First-principles data

- CCHCHCHCC adsorbed on Ru(10-15): rev-vdW-DF2 shortest adsorbate-to-substrate C–Ru bond distance 2.02 Å, largest C-C bond length inside the adsorbate 1.45 Å, d_max(C-H) within the adsorbate 1.10 Å
- pyrrole adsorbed on bare RuAl(110), coverage 1.00 per nm², intact: rev-vdW-DF2 shortest C(adsorbate)-Ru(surface) bond length 2.18 Å